First-principles data

DD-r2SCAN run on monoclinic HfO2 (P21/c), Sn on Hf's site next to interstitial H, net spin 0 μB at charge -1 and 1 μB at charge -2, in a metastable form at charge -2 (remark: one charge is never the lowest (negative U); the pair isn't bound at some charges; such values missed their lab check) finished: E_rel (q = -1, from the q = -2 geometry) = 1.45 eV, S (q = -1, from the q = -2 geometry) = 28, effective phonon energy ħΩ in charge state -1, along the -1/-2 configuration coordinate = 48 meV, effective phonon energy ħΩ in charge state -2, along the -1/-2 configuration coordinate = 39 meV
r2SCAN run on α-quartz SiO2 (P3221), S_O-Sn_Si pair, spin-polarized, total moment 1 μB at charge state +3 and 0 μB at charge state +2, not the lowest-energy structure but a metastable one at charge state +3 (remark: it has rearranged away from the named sites; one charge is never the lowest (negative U); an unsure charge correction; one charge would lose its carrier to a band; from an extrapolated curve; such values missed their lab check) finished: E_rel (q = +3, from the q = +2 geometry) = 0.93 eV, S (q = +3, from the q = +2 geometry) = 31
DD-r2SCAN run on 4H-SiC, Ge_Si-V_C pair, hexagonal Si site plus cubic (k) C site, M(q = +2) = 0 μ_B, M(q = +1) = 1 μ_B (remark: such values missed their lab check) finished: E_rel (q = +2, from the q = +1 geometry) = 0.61 eV, S (q = +2, from the q = +1 geometry) = 15, effective phonon energy ħΩ in charge state +2, along the +2/+1 configuration coordinate = 37 meV, E_rel (q = +1, from the q = +2 geometry) = 0.52 eV, S (q = +1, from the q = +2 geometry) = 13, effective phonon energy ħΩ in charge state +1, along the +2/+1 configuration coordinate = 36 meV
DD-r2SCAN run on diamond cubic Si (Fd-3m), Si_i, spin-polarized, total moment 1 μB at charge state +1 and 0 μB at charge state 0, not the lowest-energy structure but a metastable one at charge state 0 (remark: one charge is never the lowest (negative U); such values missed their lab check) finished: E_rel (q = +1, from the q = 0 geometry) = 0.42 eV, E_rel (q = 0, from the q = +1 geometry) = 0.21 eV